Crystal & Case & Theory & Remark & Average inverse relaxation time for phonon-defect scattering at 0.5 THz [ns⁻¹] & Average inverse relaxation time for phonon-defect scattering at 1 THz [ns⁻¹] & Average inverse relaxation time for phonon-defect scattering at 1.5 THz [ns⁻¹] & Average inverse relaxation time for phonon-defect scattering at 2 THz [ns⁻¹] & Average inverse relaxation time for phonon-defect scattering at 3 THz [ns⁻¹] \\
\hline
cubic AlSb & vacant Sb lattice site, charge +1, defect conc. 1E20 cm-3, w/o free-carrier scattering & PBEsol (partly with r2SCAN force constants) + T-matrix and Boltzmann transport & the same calculation in r2SCAN missed its lab check on dopants that give free carriers; the defect's scattering is probably a little low; a lower structure may have been missed; this charge state may not be the stable one; rough, as an atom is too loosely held to be harmonic & 0.72 & 24 & 100 & 110 & 160 \\